- As2Se3 in non-crystalline form, reaction Se-Se + H2O → Se-OH + H-Se of one molecule with one Se-Se bond, at one 2.36 Å bond picked for a low transition state, with the attacked Se bonded to 1 Se and 1 As, and the leaving Se to 1 Se and 1 As at an angle of 99° to the bond, before the molecule comes: r2SCAN+rVV10 (remark: a learned potential made the glass) Bader charge of the attacked Se -0.18 e, Bader charge of the leaving Se -0.15 e